Calculations on the gas-phase reaction CH2CCHCHCHCCH → CH2CCHCCCCH + H2 with PBE0-D3(BJ) (remark: not checked against measurements) yield a reaction enthalpy at 298 K of 193.1 kJ/mol and a reaction entropy change, ΔSr, at 298 K and 1 bar of 127 J/(mol K).
With PW6B95-D3(BJ)//ωB97X-D3(BJ), we obtain for Al(C2H5)3 + CH3CH2OH → Al(CH3CH2O)(C2H5)2 + C2H6 (gas-phase protonolysis) an enthalpy of reaction at 298 K of -155.9 kJ/mol.
With r2SCAN-D4//ωB97X-D3(BJ), we obtain for the gas-phase ligand exchange HfF4 + BCl3 → HfClF3 + BCl2F (remark: not checked against measurements) an enthalpy of reaction at 298 K of -39.1 kJ/mol.
With ωB97M-V//ωB97X-D3(BJ), we obtain for Hf(CH3O)(NH2)3 + NH3 → Hf(NH2)4 + CH3OH (gas-phase protonolysis) (remark: this method missed its lab check on transition metals' reaction enthalpies) an enthalpy of reaction at 298 K of 76.5 kJ/mol, a molar Gibbs energy change on reaction at 100 °C and a pressure of 1 bar of 71.3 kJ/mol, a molar Gibbs energy change on reaction at 200 °C and a pressure of 1 bar of 68.7 kJ/mol, a molar Gibbs energy change on reaction at 300 °C and a pressure of 1 bar of 65.8 kJ/mol and a molar Gibbs energy change on reaction at 400 °C and a pressure of 1 bar of 62.7 kJ/mol.
With ωB97M-V//ωB97X-D3(BJ), we obtain for the ligand redistribution ReCl5(g) + AlH(CH3)2(g) → ReHCl4(g) + Al(CH3)2Cl(g) (remark: not checked against measurements; strong spin-orbit coupling is left out) an enthalpy of reaction at 298 K of -117.8 kJ/mol, a molar Gibbs energy change on reaction at 100 °C and a pressure of 1 bar of -124.7 kJ/mol, a molar Gibbs energy change on reaction at 200 °C and a pressure of 1 bar of -126.3 kJ/mol, a molar Gibbs energy change on reaction at 300 °C and a pressure of 1 bar of -127.9 kJ/mol and a molar Gibbs energy change on reaction at 400 °C and a pressure of 1 bar of -129.4 kJ/mol.
With PBE0-D3(BJ)//ωB97X-D3(BJ), we obtain for Ir(cod)Cp(g) + HCOOH(g) → Ir(HCOO)(cod)(g) + CpH(g) (cod: 1,5-cyclooctadiene) (remark: the same calculation in ωB97M-V missed its lab check on transition metals' reaction enthalpies) an enthalpy of reaction at 298 K of 93.3 kJ/mol.
With r2SCAN-D4//ωB97X-D3(BJ), we obtain for the gas-phase oxidative addition Ir(MeCp) + Cl2 → Ir(MeCp)Cl2 (remark: the same calculation in ωB97M-V missed its lab check on transition metals' reaction enthalpies; strong spin-orbit coupling is left out) an enthalpy of reaction at 298 K of -603.0 kJ/mol.
Calculations on the gas-phase ligand exchange Ti(N(CH3)2)2Cl2 + SiH3N(CH3)2 → Ti(N(CH3)2)3Cl + SiH3Cl with ωB97M-V//ωB97X-D3(BJ) (remark: not checked against measurements) yield an enthalpy of reaction at 298 K of 27.8 kJ/mol, a molar Gibbs energy change on reaction at 100 °C and a pressure of 1 bar of 39.8 kJ/mol, a molar Gibbs energy change on reaction at 200 °C and a pressure of 1 bar of 43.2 kJ/mol, a molar Gibbs energy change on reaction at 300 °C and a pressure of 1 bar of 46.7 kJ/mol and a molar Gibbs energy change on reaction at 400 °C and a pressure of 1 bar of 50.2 kJ/mol.
With PW6B95-D3(BJ)//ωB97X-D3(BJ), we obtain for the gas-phase reaction MoH2Cp2 + SiCl(OSiH3)3 → MoHCp2Cl + SiH(OSiH3)3 (second reactant: a molecular model of a chloride; surface modeled: silica) (remark: not checked against measurements) an enthalpy of reaction at 298 K of 36.1 kJ/mol.
With r2SCAN-D4//ωB97X-D3(BJ), we obtain for the reaction BBr3(g) + Si2Cl6(g) → BBr2SiCl3(g) + SiBrCl3(g) (remark: not checked against measurements) an enthalpy of reaction at 298 K of -8.3 kJ/mol.
With PBE0-D3(BJ)//ωB97X-D3(BJ), we obtain for the gas-phase abstraction Rh(MeCp)(chd) + OH → Rh(cyclo[C(CH2)CHCHCHCH])(chd) + H2O (chd: 1,3-cyclohexadiene) (remark: the same calculation in ωB97M-V missed its lab check on transition metals' reaction enthalpies) an enthalpy of reaction at 298 K of -110.5 kJ/mol.
Calculations on the ligand redistribution Sc(C2H5)2Br(g) + Zn(C2H5)2(g) → Sc(C2H5)3(g) + Zn(C2H5)Br(g) with r2SCAN-D4//ωB97X-D3(BJ) (remark: not checked against measurements) yield an enthalpy of reaction at 298 K of 68.5 kJ/mol.